Simulation summary

α-cristobalite SiO2(101) with 4.9 single silanols per nm², etch step (*O)3Si(OCH3) + HF(g) + H2O(g) → (*O)2SiF(OCH3) + *OH + H2O(g) (HF breaking the Si-O back bond, with H2O as the proton's relay), 1.63 nm² cell | r²SCAN+rVV10 (remark: not checked against measurements) | ΔE_ads of the co-adsorbed reactant pair (negative if favorable) -1.42 eV | net energy change from isolated reactants to isolated products 0.23 eV | rxn energy (sep. reactants → sep. products, best site found) -0.51 eV